HSE06 (relaxed in HSE06) gives nitrogen substituting for oxygen in amorphous InGaZnO$_4$ generated with a cooling rate of 270 K/ps (E$_F$ = E$_{CBM}$, chemical potentials from ½N$_2$ and ½O$_2$, O site with bonds of 1.87 Å to Ga, 2.03 and 2.05 Å to Zn and 2.26 Å to In before substitution) (remark: a learned potential made the glass; not checked against measurements, and a related check on crystals missed; one site in one model) a formation energy in charge state +1 of 5.50 eV, a formation energy in charge state 0 of 4.89 eV and a formation energy in charge state -1 of 3.27 eV.
DFT-HSE06 predicts that interstitial H next to interstitial O in α-quartz SiO2 (space group P3221) (net spin 0 μB at charge +1 and 1 μB at charge 0, in a metastable form at charge 0) (remark: a lower electronic state was found; the carrier changes its orbital on the way; one vibration describes it poorly; such barriers missed their lab check, and real ones can be far lower) has a Marcus barrier for conduction-band electron capture by the +1 charge state of 0.10 eV, a hole capture barrier E$_b$ (classical, CCD, initial charge state q = 0) of 0.16 eV and a Marcus activation energy for hole capture by the defect in charge state 0 of 0.21 eV.
r²SCAN with HSE06 band edges gives the As interstitial in magnesium aluminum oxide spinel (remark: a lower state may be missing; an unsure finite-size correction; the host's gap may be too narrow) a (+5/+3) level relative to the valence band maximum of 1.76 eV, a (+5/+3) level's depth below the conduction band minimum of 5.42 eV, a (+3/+2) level relative to the valence band maximum of 3.57 eV and a (+3/+2) level's depth below the conduction band minimum of 3.61 eV.
DFT-r2SCAN gives an O vacancy close to the interface between Al$_2$O$_3$ and 4H-SiC(0001) (4.3 Å into amorphous Al$_2$O$_3$ from interface 2 (C face, (000$\bar{1}$), of 4H-SiC), site bonded to 3 Al) (remark: one site in one model; a metastable level in HSE06; the same calculation in HSE06 missed its lab check) an E$_t$ − E$_v$ (+1/0), 4H-SiC of 1.14 eV.
DFT-r2SCAN predicts that the Ag interstitial in β-silicon nitride (remark: the spin is unsure; a lower state may be missing) has a no. of unpaired electrons for defect charge +1 of 0.0, a no. of unpaired electrons for defect charge 0 of 1, a no. of unpaired electrons for defect charge -1 of 0.0, a no. of unpaired electrons for defect charge -3 of 0.0 and a m$_{loc}$(Ag), q = 0, PAW-sphere projection of 0.31 μB.
PBE0-D3(BJ)//ωB97X-D3(BJ) gives the reactant complex of the gas-phase ligand exchange Pt(MeCp)(CH3)3 + AlH3 → PtH(CH3)3 + AlH2(MeCp) (singlet) (remark: not checked against measurements) a relative enthalpy at 298 K (vs. separated reactants) of -33.7 kJ mol⁻¹.
ωB97M-V//ωB97X-D3(BJ) predicts that the gas-phase dissociative electron attachment e⁻ + AcOtBu → (CH3)3COCO⁻ + CH3 (parent molecule: tert-butyl acetate) (remark: not checked against measurements) has an E$_{th}$ (thermochemical, 0 K) of 2.65 eV.
r²SCAN+rVV10//rev-vdW-DF2 predicts that the surface reaction CH$_3$CCCCH$_2$(ads) + O(ads) → CH$_3$CCCCH(ads) + OH(ads) on Mo(110) (remark: not checked against measurements) has a surface reaction energy ΔE, each adsorbate in its own cell of 0.30 eV.